Task: estimate the PBEsol+DMFT result for Heusler MnCo2Si (space group Fm-3m).
Answer: maximum dynamically screened moment of a d shell in the paramagnetic state 3.304 μB and instantaneous d-shell moment (maximum over sites) 3.503 μB

Q: What does PBEsol+DMFT give for beta-dimolybdenum nitride (+0.8% uniaxial deformation along [110])?
A: The maximum dynamically screened moment of a d shell in the paramagnetic state is 0.118 μB, the instantaneous d-shell moment (maximum over sites) is 1.735 μB and the quasiparticle mass enhancement is 1.147.

Task: estimate the PBEsol+DMFT result for IrNi$_5$Cu$_4$ (space group P4/mmm).
Answer: maximum dynamically screened moment of a d shell in the paramagnetic state 0.320 μB, instantaneous d-shell moment (maximum over sites) 1.028 μB and quasiparticle mass enhancement 1.782

Q: What does PBEsol+DMFT give for Pt$_2$NiAg$_3$ (space group C2/m) (lattice fixed to that of Pt$_2$NiCu$_3$)?
A: The maximum dynamically screened moment of a d shell in the paramagnetic state is 0.206 μB, the instantaneous d-shell moment (maximum over sites) is 0.992 μB and the quasiparticle mass enhancement is 1.413.

Task: estimate the PBEsol+DMFT result for NbCo$_4$Ti$_5$ (space group P4/mmm) (at 9 gigapascals).
Answer: maximum dynamically screened moment of a d shell in the paramagnetic state 0.436 μB, instantaneous d-shell moment (maximum over sites) 1.752 μB and quasiparticle mass enhancement 1.505

Task: estimate the PBEsol+DMFT result for LaRu2Si2 (space group I4/mmm).
Answer: maximum dynamically screened moment of a d shell in the paramagnetic state 0.032 μB, instantaneous d-shell moment (maximum over sites) 1.434 μB and quasiparticle mass enhancement 1.072

Q: What does PBEsol+DMFT give for Mg$_2$NiSe$_4$ (space group Imma)?
A: The maximum dynamically screened moment of a d shell in the paramagnetic state is 0.107 μB, the instantaneous d-shell moment (maximum over sites) is 1.007 μB and the quasiparticle mass enhancement is 1.080.

Q: What does PBEsol+DMFT give for MnCoGe (space group I4mm)?
A: The maximum dynamically screened moment of a d shell in the paramagnetic state is 2.459 μB and the instantaneous d-shell moment (maximum over sites) is 2.923 μB.

Task: estimate the PBEsol+DMFT result for Ti2CoPd2Si4 (space group P-3m1) (+1.6% uniaxial strain along [11-20], other dimensions held).
Answer: maximum dynamically screened moment of a d shell in the paramagnetic state 0.214 μB, instantaneous d-shell moment (maximum over sites) 1.629 μB and quasiparticle mass enhancement 1.160

Task: estimate the PBEsol+DMFT result for Co$_4$NiVS$_8$ (space group R3m) (+3% (0001) biaxial strain).
Answer: maximum dynamically screened moment of a d shell in the paramagnetic state 1.669 μB and instantaneous d-shell moment (maximum over sites) 1.972 μB

Task: estimate the PBEsol+DMFT result for Ti$_2$HfIr$_2$CoAl$_2$ (space group P$\bar{4}$m2).
Answer: maximum dynamically screened moment of a d shell in the paramagnetic state 0.371 μB, instantaneous d-shell moment (maximum over sites) 1.578 μB and quasiparticle mass enhancement 1.280

Q: What does PBEsol+DMFT give for FeCo$_2$In (space group P4/mmm)?
A: The maximum dynamically screened moment of a d shell in the paramagnetic state is 2.581 μB and the instantaneous d-shell moment (maximum over sites) is 2.773 μB.

Q: What does PBEsol+DMFT give for Sr$_2$Rh$_2$Co (space group Immm)?
A: The maximum dynamically screened moment of a d shell in the paramagnetic state is 1.446 μB, the instantaneous d-shell moment (maximum over sites) is 1.789 μB and the quasiparticle mass enhancement is 3.296.

Q: What does PBEsol+DMFT give for V$_2$GaO$_6$ (space group C2/m)?
A: The maximum dynamically screened moment of a d shell in the paramagnetic state is 0.394 μB, the instantaneous d-shell moment (maximum over sites) is 1.494 μB and the quasiparticle mass enhancement is 1.615.

Task: estimate the PBEsol+DMFT result for Ti$_2$F$_3$Br$_3$ (space group Amm2).
Answer: maximum dynamically screened moment of a d shell in the paramagnetic state 0.393 μB, instantaneous d-shell moment (maximum over sites) 1.331 μB and quasiparticle mass enhancement 1.538

Task: estimate the PBEsol+DMFT result for MnZnCr$_3$AlSe$_8$ (space group R3m).
Answer: maximum dynamically screened moment of a d shell in the paramagnetic state 4.739 μB and instantaneous d-shell moment (maximum over sites) 4.768 μB

Q: What does PBEsol+DMFT give for CaCo3CuB (space group P6/mmm)?
A: The maximum dynamically screened moment of a d shell in the paramagnetic state is 0.519 μB, the instantaneous d-shell moment (maximum over sites) is 1.460 μB and the quasiparticle mass enhancement is 1.952.

Q: What does PBEsol+DMFT give for FeCo$_3$ (space group Pmmn) (at 5 gigapascals)?
A: The maximum dynamically screened moment of a d shell in the paramagnetic state is 1.333 μB, the instantaneous d-shell moment (maximum over sites) is 2.169 μB and the quasiparticle mass enhancement is 2.040.

Task: estimate the PBEsol+DMFT result for BaPd$_2$Sb$_2$ (space group I4/mmm) (+1.2% uniaxial deformation along [100]).
Answer: maximum dynamically screened moment of a d shell in the paramagnetic state 0.019 μB, instantaneous d-shell moment (maximum over sites) 0.651 μB and quasiparticle mass enhancement 1.014

Task: estimate the PBEsol+DMFT result for VFe$_2$Pd$_6$ (space group Fmmm) (-3% uniaxial deformation along [001]).
Answer: maximum dynamically screened moment of a d shell in the paramagnetic state 2.563 μB and instantaneous d-shell moment (maximum over sites) 2.782 μB

Task: estimate the PBEsol+DMFT result for TiMnAg$_6$ (space group P4/mmm).
Answer: maximum dynamically screened moment of a d shell in the paramagnetic state 3.847 μB and instantaneous d-shell moment (maximum over sites) 3.894 μB

Task: estimate the PBEsol+DMFT result for W$_2$MnRu$_3$ (space group P4/mmm) (remark: not the ground state).
Answer: maximum dynamically screened moment of a d shell in the paramagnetic state 1.312 μB, instantaneous d-shell moment (maximum over sites) 2.431 μB and quasiparticle mass enhancement 1.685

Task: estimate the PBEsol+DMFT result for Pb3Nb2TiO9 (space group P-3m1).
Answer: maximum dynamically screened moment of a d shell in the paramagnetic state 0.219 μB, instantaneous d-shell moment (maximum over sites) 1.473 μB and quasiparticle mass enhancement 1.239

Task: estimate the PBEsol+DMFT result for MgTi2N (space group C2/m) (on the lattice of MgZr2N).
Answer: maximum dynamically screened moment of a d shell in the paramagnetic state 0.188 μB, instantaneous d-shell moment (maximum over sites) 1.592 μB and quasiparticle mass enhancement 1.252